TaSi2 (space group #180), suspended 0.87 nm diameter [0001]-oriented nanowire, Ta9Si18 per period, 27 atoms in total
functional: r²SCAN
remark: partly reconstructed from the ideal cut; magnetic here, unlike the bulk, perhaps spuriously
max. site magnetic moment: 0.22 μ_B
lowest site magnetic moment (largest moment taken as positive): -0.01 μ_B
sum of local magnetic moments per 27-atom cell: 0.53 μ_B

amorphous In-Ga-Zn-O (In:Ga:Zn = 5:1:6), 6 Ga atoms, no defects, quench #6
functional: r²SCAN
remark: such values missed their lab check; a learned potential made the glass
average magnitude of the ⁷¹Ga quadrupole coupling constant C_Q over all Ga atoms: 17.0 MHz
site-averaged magnitude of the ⁷¹Ga NMR quadrupolar coupling C_Q (5 sites with 4 O in the first coordination shell): 17.0 MHz

splitting of surface-bound Si3H8 into surface-bound SiH3SiHSiH3 and one hydrogen adatom on the Si termination of C54-TiSi2(111) precovered with CH3CH(CH3)O at an areal density of 4.4 nm⁻², in-plane cell area 1.36 nm²
functional: rev-vdW-DF2
remark: this method missed its lab check on clean surfaces' barriers; the surface itself rearranges; the layer rearranges into a lower form than its reference; an adsorbed state may be short-lived; it may split as it lands; the layer has a lower arrangement that the search missed; counts from the reactant's rearranged layer; the top may be too high, as its layer is in a higher form than the reactant's; the search may have missed a lower arrangement of the layer
activation energy from the adsorbed reactant: 2.01 eV

polar orthorhombic HfO2 (space group 29) with cation-site In at 6.25% and compensating O vacancies on 1.56% of the O sublattice, Hf30In2O63 SQS supercell, one configuration, matched to the polar phase's (111) plane at -2% biaxial strain, own lowest-energy orientation
functional: PBEsol
remark: not checked against measurements
smallest of the three pseudocubic lattice parameters: 5.002 Å
intermediate axis length of the pseudocubic unit cell: 5.023 Å
largest pseudocubic lattice parameter: 5.193 Å

reaction Cu(P(CH3)3)(Cp)* → Cu(P(CH3)3)* + (Cp)* on Al-terminated θ-CuAl2(001) precovered with 15.9 Al per nm², in-plane cell area 1.83 nm²
functional: rev-vdW-DF2
remark: the saddle has no imaginary mode on a rigid slab; the saddle is mainly another motion than the bond's breaking
length of the breaking Cu-C bond in the transition state: 2.27 Å
q_ads(TS), net Bader charge: -1.04 e
ZPE difference between transition state and initial state: -0.01 eV

Cu monomer at an A step (square microfacet) on Ti(0001)
functional: transition-state theory on RPBE with PBEsol's prefactor
remark: the same calculation in r2SCAN+rVV10 missed its lab check on barriers
downhill hop rate across the step edge, per path, 25 °C: 250 s⁻¹
downhill hop rate across the step edge, per path, 100 °C: 25000 s⁻¹
downhill hop rate across the step edge, per path, 250 °C: 4.5e+06 s⁻¹
downhill hop rate across the step edge, per path, 400 °C: 8.1e+07 s⁻¹

amorphous indium zinc oxide with an atomic In:Zn ratio of 1:1, O atom (neighbours Zn at 1.95 Å (which has 4 O), Zn at 1.98 Å (4 O), In at 2.17 Å (5 O), In at 2.21 Å (6 O)), melt-quench model no. 7, without defects, 1 eV smearing, energy calibration from the experimental ZnO peak position
functional: LAK with a full core hole on r2SCAN geometries
remark: such values missed their lab check; a learned potential made the glass
O K-edge absorption onset at a cross section of 0.25 Mb: 531.65 eV
center of gravity of the O K-edge absorption from 528 to 548 eV: 538.28 eV
1st peak energy in O K-XANES (of 2 peaks): 533.9 eV
O K-edge absorption peak energy (2nd of 2 peaks): 537.4 eV

a-HfO2 (6.7 F/nm²), F atom (bonded to Xe, and to Hf of the surface) of intact adsorbed XeF2, adsorbate coverage of 0.84 per nm²
functional: HSE06 ΔSCF on r2SCAN+rVV10 geometries
remark: not checked against measurements; one small patch, and a learned potential made the glass; the surface is metastable, as it has a lower form; at best metastable, as a reacted form is lower; less sure, as electrons probably drifted into a level that the hole pulls down
F 1s XPS chemical shift referenced to the F atom bonded to Xe in the free XeF2 molecule: 0.43 eV

a-SiO2 slab with a surface OH concentration of 4.1 per nm², reaction O-H* + O-Al(acac)2* → (O)2Al(acac)* + Hacac (later ligand exchange; following O-H* + Al(acac)3 → O-Al(acac)2* + Hacac; the grafted Al is bonded to one O of the surface), in-plane supercell area of 1.45 nm²
functional: rev-vdW-DF2//r2SCAN+rVV10
remark: r2SCAN+rVV10 missed its lab check on barriers; may be largely strain; one patch of a glass that a learned potential made
barrier height ΔE‡: 1.28 eV
transition-state energy relative to the adsorbed products: 0.27 eV
overall energy barrier including desorption (largest rise from any state to a subsequent one): 1.68 eV

alpha-Al2O3 (space group R-3c), Mg on Al's site next to Zn on Al's site, charge +1, spin 3/2, about C1 symmetry, nucleus: O with 3 Al at 1.87 to 2.06 Å and 1 Mg at 2.33 Å, with the most spin
functional: PBEsol on HSE06 geometries
Fermi contact hyperfine coupling a_iso of ¹⁷O: -7.63 MHz
anisotropic ¹⁷O hyperfine coupling constant b (A∥ = a + 2b): -24.1 MHz
¹⁷O quadrupolar coupling constant CQ: -6.84 MHz
spin-up minus spin-down electron count in the atom's Voronoi cell: 0.471 electrons

OH/NH-terminated β-Si3N4(0001) (6.0 OH/nm², 6.0 NH/nm²), etch step (*N)2Si(OH)2 + H2O(g) + H2O(g) → (*N)Si(OH)3 + *NH + H2O(g) (H2O breaking the Si-N back bond, with a second H2O as the proton's relay; once the site has reacted with 1 H2O; the site also has a dative bond to *NH2), simulation cell of 1.50 nm²
functional: r2SCAN+rVV10
remark: not checked against measurements; includes the relief of any strain from the step before; the surface is metastable, as it has a lower form
reaction energy from separated reactants to separated products: 0.05 eV
reaction energy before product desorption (relative to isolated reactants): -0.44 eV

As-vacancy defect close to the HfO2-on-InAs(001) interface (InAs termination: In), 8.1 Å deep in InAs, measured from interface 1 (upper cation-terminated (001) face of InAs against HfO2), 4 In neighbours
functional: TASK
remark: one site in one model; shallow levels aren't counted
most stable defect charge state with the Fermi energy at the valence-band maximum of InAs: 1 e
equilibrium charge state with EF at the conduction band edge of InAs: -1 e

amorphous indium zinc oxide with an atomic In:Zn ratio of 1:2, O atom (bonded to 1 In and 3 Zn; to 1 In and 2 Zn without the defect; 3.73 Å from the defect) at an O vacancy with two H 4.3 Å away (charge 0; as two H on metals; the missing O was bonded to 4 In; the metals nearest to the vacant site are In at 2.2 Å, In at 2.7 Å, In at 2.7 Å, In at 2.9 Å and Zn at 3.0 Å)
functional: r²SCAN
remark: such values missed their lab check; a learned potential made the glass; includes a lasting rearrangement of the glass
¹⁷O quadrupole coupling constant (C_Q): 1.31 MHz
electric-field-gradient (EFG) asymmetry η: 0.84

Mo (space group #229), (100) cleavage with He occupying interstitial sites on the fracture plane, Γ_He = 2.52 nm⁻² (1 per 4 primitive 2D cells), cell charge q = 0, cleaved between atomic planes spaced by 1.58 Å
functional: RPBE on rescaled r2SCAN geometries
remark: not checked against measurements; may be of another magnetic state
E_seg per He atom (bulk → relaxed cleavage surface, negative values weaken cohesion): -5.49 eV
relative change in relaxed W_sep vs. the pure crystal: -36.6 %
ideal work of separation to form two relaxed surfaces: 3.77 J/m^2

atomic O adsorbed on Rh(111) precovered with 2.5 Me-amd per nm², 1.57 nm² cell, Me-amd: N,N'-dimethylacetamidinate
functional: optB88-vdW//rev-vdW-DF2
remark: the same calculation in rev-vdW-DF2 missed its lab check on clean surfaces; the clean surface's cell may differ in width
change in adsorption energy relative to the clean surface (positive = weaker binding): -0.06 eV

monoclinic-phase ZrO2(-111) with no adsorbates, reaction SiCl3* → SiCl2* + Cl* (further dissociation; following Si2Cl6 → SiCl3* + SiCl3*; the grafted Si is bonded to one O of the surface; SiCl3 = trichlorosilyl), A = 1.33 nm² per surface cell
functional: r2SCAN+rVV10
change in the calculated reaction energy on including ZPE: 0.03 eV

Ge–Ge bond breaking in Ge(GeH3)3–GeH3 by hydrolysis under acid (H3O⁺) in aqueous medium, a molecular model of germanium, direct mechanism with no adduct intermediate, 3 additional explicit waters, etchant concentration 1 mol/L
functional: ωB97M-V/C-PCM//B3LYP-D4
remark: this method missed its lab check; ωB97M-V's barriers for Ge and SiGe are far above those from measured etch rates
Gibbs free energy barrier at 25 °C (largest rise from the reactants or any preceding minimum): 225.8 kJ/mol
log10 of the Eyring rate constant per bond (s⁻¹) at 25 °C and 1 M etchant: -26.8

Ni2Si (space group #62), indium interstitial (In_i)
functional: r²SCAN
remark: not checked against measurements; it pushes an atom of Si off its site
In defect formation energy (reference: elemental bulk In): 5.06 eV

wurtzite BeO, iron dopant on a beryllium site (FeBe)
functional: HSE06
remark: a charge may not be stable; the carriers may be the host's own; this method missed its lab check
highest thermodynamically stable charge state: 2 e

monoanion [WO(C6H4O2)2(OH)]⁻ in water solution, octahedral, singlet, ligand bound by 4 phenolic O; ligand, in any protonation state: catecholate
functional: B3LYP-D4/C-PCM with 12 explicit outer waters
⟨r(W–O_phenolic)⟩: 2.024 Å
mean W=O distance: 1.753 Å
d_avg(W–OH): 1.878 Å
total number of HBs donated to the outer solvating waters: 1
number of hydrogen bonds donated to the solute by outer-shell water molecules: 5

amorphous In-Ga-Zn-O (In:Ga:Zn = 2:1:2), O atom (bonded to 1 In and 2 Ga; 3.01 Å from the defect) at interstitial H (charge -1; as a hydroxyl; nearest metals Zn at 2.3 Å, Zn at 2.4 Å, In at 2.4 Å, Zn at 2.5 Å and Ga at 3.3 Å)
functional: r²SCAN
remark: not checked against measurements; a learned potential made the glass; it may ionize in a larger cell; metals trap two of the electrons, and in HSE06 such forms are almost never as stable as charge +1; without the cell's charged background, about 0.2 eV higher per unit of positive charge; with the core hole its sign may differ
initial-state O 1s core-level shift (CLS) from the mean O binding energy in the defect-free film: 0.28 eV
O 1s BE shift (initial state only, same atom, defective minus pristine): -0.14 eV

AlN(10-10) with adsorbed NH2 (one per top Al) and H (one per top N), reaction N-H* + AlHMe2 → N-AlMe2* + H2 (first ligand exchange), A = 0.93 nm² per surface cell
functional: transition-state theory on r2SCAN+rVV10
remark: this method missed its lab check on barriers
lg(k/s⁻¹), adsorbed state → TS, at 100 °C: 3.0
lg(k/s⁻¹), adsorbed state → TS, at 200 °C: 5.1
lg(k/s⁻¹), adsorbed state → TS, at 300 °C: 6.5
lg(k/s⁻¹), adsorbed state → TS, at 400 °C: 7.4

amorphous In-Ga-Zn oxide (In:Ga:Zn = 4:2:3), O atom (neighbours Ga at 1.96 Å (which has 4 O), Zn at 2.00 Å (4 O), Ga at 2.01 Å (5 O), In at 2.40 Å (6 O)), defect-free, quenched sample 5, 1 eV broadening, energy scale calibrated to ZnO's measured peak
functional: r2SCAN with half a core hole
remark: not checked against measurements; a learned potential made the glass
O K-edge absorption intensity at the top of peak 1 of 2 (as a cross section): 1.30 Mb
O K-edge absorption cross section at the 2nd of 2 peaks: 1.15 Mb

amorphous Ta2O5 bearing 4.7 OH groups per square nanometer, Ta atom (in C12H29N3Ta; bonded to 3 N, and to 2 O of the surface) of the adsorbed product of the step O-H* + Ta(NtBu)(NEt2)3 → O-Ta(NtBu)(NEt2)2* + HNEt2, adsorbate coverage of 0.79 per nm²
functional: HSE06 ΔSCF on r2SCAN+rVV10 geometries
remark: its lab check passed, but had no case like this; one small patch, and a learned potential made the glass; the surface is metastable, as it has a lower form; the product may have lower forms; less sure for a transition metal in a compound
Ta 4f7/2 binding energy shift relative to the substrate peak: -2.95 eV

monoclinic Ga2O3, Tc on Ga's site, charge +2, spin 1, on the Ga site with 6 O at a mean 2.00 Å, about C1 symmetry, nucleus: Ga with 4 O at 1.81 to 1.91 Å, 3.41 Å from the atom with the most spin
functional: PBEsol on HSE06 geometries
⁶⁹Ga nuclear quadrupole coupling eQV_zz/h: 30.3 MHz
spin-up minus spin-down electron count in the atom's Voronoi cell: 0.007 electrons

a 3-atom Ta cluster on bare TaC(100), lowest form found, unreacted with the surface
functional: r2SCAN+rVV10
remark: this method missed its lab check; the intact adatom is only metastable; rests on an intact structure that is metastable against reacting with the surface
binding energy per atom relative to isolated adatoms (positive = bound): 1.18 eV
energy required to detach a single atom from the cluster onto the bare surface as an isolated adatom: 1.66 eV

amorphous indium gallium oxide with an atomic In:Ga ratio of 1:1, O atom (bonded to 2 In and 1 Ga; 3.42 Å from the defect) at an O vacancy (charge 0; the missing O was bonded to 3 In and 1 Ga; nearest metals In at 1.6 Å, In at 2.0 Å, Ga at 2.4 Å, In at 2.4 Å and In at 3.7 Å)
functional: LAK on r2SCAN geometries
remark: such values missed their lab check; a learned potential made the glass
¹⁷O quadrupole coupling constant (C_Q): 2.48 MHz

unsupported (001) nanosheet comprising 6 cationic layers of antipolar Pbca-Hf0.5Zr0.5O2, indexed on a 10.0 × 5.2 × 5.1 Å cell, Hf and Zr in alternate planes, bare, doped with 2 N for O and 1 O vacancy per 53 Å² cell, dopants in the outermost cation layer
functional: one-shot HSE06 on r2SCAN+rVV10 orbitals and geometries
remark: not checked against measurements; includes a lasting rearrangement of the host; the k-mesh can miss a band edge
ionisation energy at the face closer to the dopants: 7.34 eV
energy from the valence band maximum to the vacuum level at the far face: 7.05 eV
electron affinity (EA) at the face closest to the dopants: 3.01 eV
EA (far face): 2.71 eV
theoretical energy gap (counting any surface states): 4.34 eV

the gas-phase protolysis BBr3 + CH3CH(CH3)OH → BBr2OCH(CH3)2 + HBr
functional: transition-state theory with Eckart tunneling on CCSD(T)//ωB97X-D3(BJ)
remark: the same calculation in ωB97M-V missed its lab check on rates; its basis overbinds saddles with such heavy atoms, so the barrier is probably too low
log10 k_HPL at 100 °C (k in cm³/molecule/s): -15.9
log10 k_HPL at 200 °C (k in cm³/molecule/s): -15.8
log10 k_HPL at 300 °C (k in cm³/molecule/s): -15.7
log10 k_HPL at 400 °C (k in cm³/molecule/s): -15.6

diamond cubic Si (space group #227), sulfur-gold pair (SSi–AuSi), charge 0, spin 1/2, about Cs symmetry, nucleus: S with 3 Si at 2.31 Å and 1 Au at 2.77 Å, part of the defect, 2.77 Å from the atom with the most spin
functional: HSE06
remark: the isotropic part lacks core polarization
³³S hfcc a_iso: -1.10 MHz
anisotropic ³³S hyperfine parameter b (A∥ = a + 2b): 0.50 MHz

thermal ALD of HfSi on Si-terminated HfSi(210) (axes b < c < a) from Hf(N(CH3)2)3Cp, then SiH2I2, doses: 10 Pa for 2 s then 100 Pa for 10 s, with 5 s purges
functional: a mean-field microkinetic model on r2SCAN+rVV10//rev-vdW-DF2 (worse than guessing on published processes)
remark: this model missed its lab check; the model has no sink for the precursor's carbon, so any that stays limits growth; no growth of HfSi, with solid SiC favoured; that may be false, as this functional puts deposition too far uphill
net Hf deposition per ALD cycle at 400 °C: 0.00 atoms/nm²
net Si deposition per ALD cycle at 400 °C: 0.00 atoms/nm²

TiN (space group #225), ordered alloy formed by replacing 1 out of every 8 Ti atoms with W, neutral Ti7WN8 cell of symmetry Fm-3m, in tension along [100], other stresses relaxed
functional: RPBE
true axial stress σt under 1% tensile strain: 5.00 GPa
true axial stress σt under 2.5% tensile strain: 11.4 GPa
true axial stress σt under 5% tensile strain: 19.4 GPa
true axial stress σt under 7.5% tensile strain: 24.5 GPa
true axial stress σt under 10% tensile strain: 27.2 GPa
true axial stress σt under 12.5% tensile strain: 28.1 GPa